DFT results

RbCO2N4 (C2/c)
functional: HSE
calculated minimum vertical gap between the valence and conduction bands: 2.38 eV

Ni9Ge (P4/mmm), u: 6.5, double counting: fixed, bands: pbesol, kelvin: 600
functional: PBEsol+DMFT at 600 K with U = 6.5 eV and a fixed double counting, paramagnetic
band gap of the paramagnetic state from DMFT: 0.0 eV
mass enhancement m*/m from DFT+DMFT: 1.71
DMFT Sommerfeld coefficient per mole of formula units: 100.7 mJ/(mol K²)
maximum persistent local moment μ_loc (one Cartesian component, paramagnetic DMFT): 0.30 Bohr magnetons
maximum instantaneous local moment along a single axis (DMFT): 1.05 Bohr magnetons

FeO (P42/mmc)
functional: HSE
net magnetic moment μ: 0.00 μ_B/atom

AgV2O5 (P-1)
functional: r²SCAN+U
formation energy per atom: -2.02 eV per atom